Computed values

r²SCAN predicts that Pt6TiGe6 [No. 191] has a net magnetic moment μ of 0.1 μB per atom.
HSEsol gives Al3AgEu [No. 107] a calculated band gap E_g of 0.0 eV.
PET-OMat-S (machine-learned potential) predicts that Bi2NiTi6 [No. 189] has a K_0 of 104 GPa.
GGA-PBEsol gives Cd3SnSTe3 [No. 156] a calculated band gap E_g of 0.0 eV.